{"compound": "CHCCH* → CHC* + CH* on Cu(111)", "method": "RPBE//rev-vdW-DF2", "remark": "not checked against measurements", "surface reaction energy ΔE, each adsorbate in its own cell [eV]": 1.11}
{"compound": "elementary step SiH3CH3* → SiH2CH3* + H* on the Si-terminated (210) surface of TiSi (cell with b < c < a)", "method": "r2SCAN+rVV10//rev-vdW-DF2", "remark": "not checked against measurements", "surface reaction energy ΔE, each adsorbate in its own cell [eV]": -0.18}
{"compound": "dissociation of adsorbed SiF2 into SiF* and F* on Si-terminated C54 TiSi2(111)", "method": "optB88-vdW//rev-vdW-DF2", "remark": "not checked against measurements", "surface reaction energy ΔE, each adsorbate in its own cell [eV]": 0.50}
{"compound": "a-SiO2 (4.1 OH/nm²)", "system": "reaction O-[C6H15Si]* + MoCl5 → O-MoCl4* + [C6H15Si]Cl at a full inhibitor layer of butyl(dimethylamino)dimethylsilane (bound by SiMe2(nBu)(NMe2) + H* → SiC6H15* + C2H7N; 2.1 per nm²), 1.45 nm² cell", "method": "r2SCAN+rVV10", "remark": "not checked against measurements; one patch of a glass that a learned potential made; the separated products may be too high; the slab has a lower form", "reaction energy to the fully separated products, referenced to the separated reactants [eV]": 0.36}
{"compound": "decomposition of surface-bound CH3CH to surface-bound CH3C and hydrogen adatom on Ir(211)", "method": "RPBE//rev-vdW-DF2", "remark": "not checked against measurements", "surface reaction energy ΔE, each adsorbate in its own cell [eV]": -0.44}
{"compound": "decomposition of surface-bound CH3C(C)C(C)CH2 to surface-bound CH2C(C)C(C)CH2 and hydrogen adatom on Ru(10-15)", "method": "RPBE//rev-vdW-DF2", "remark": "not checked against measurements", "surface reaction energy ΔE, each adsorbate in its own cell [eV]": 0.11}
{"compound": "the reaction CCCCC* → CCCC* + C* on Al-terminated RuAl(100)", "method": "optB88-vdW//rev-vdW-DF2", "remark": "not checked against measurements", "surface reaction energy ΔE, each adsorbate in its own cell [eV]": 1.06}
{"compound": "amorphous Si3N4 with 4.3 NH2 and 4.3 NH per nm²", "system": "reaction NH2* + Hacac → acac* + NH3 (Hacac = acetylacetone (enol)), 1.16 nm² cell", "method": "r2SCAN+rVV10", "remark": "not checked against measurements; its edge-sharing tetrahedra may be unusually reactive; one patch of a glass that a learned potential made; the slab has a lower form", "reaction energy to the fully separated products, referenced to the separated reactants [eV]": -0.43}